1. ZnInGeAs3 (Cm): optB88-vdW DOS within ~0.2 eV of E_F 0.030 states/eV per atom
2. Nb6AlSb (Pm-3), lattice fixed to that of Nb6AlGa: hybrid DFT (HSE06) DOS within ~0.2 eV of E_F 1.017 states/eV per atom
3. Ba2LiAuIn4 (Amm2): hybrid DFT (HSE06) DOS within ~0.2 eV of E_F 0.384 states/eV per atom
4. O (C2/m): PBEsol+D3(BJ) (remark: doubtful) hole effective mass (harmonic mean over directions) 2.031 m0
5. Sc3N (R-3c): SevenNet-0 (machine-learned potential) volume 18.5 Å^3/atom
6. Mo3ReSe4Te4 (Pm): r2SCAN+rVV10 DOS within ~0.4 eV of E_F 0.268 states/eV per atom
7. Mn2CuAl5 (Amm2): AM05 DOS within ~0.4 eV of E_F 0.483 states/eV per atom, spin polarisation in the vicinity of the Fermi level -15.05 %, maximum local spin moment 2.264 μB
8. Ti12Cu3Ni (I4/mmm): DFT (r2SCAN) unit-cell edge length a 5.787 Å, unit-cell edge length c 14.86 Å, mass per unit volume 5.496 g/cm³, average nearest-neighbor distance 2.708 Å, minimum first-shell distance around Ni 2.651 Å, longest Ni–X distance (X = first-shell neighbor) 2.894 Å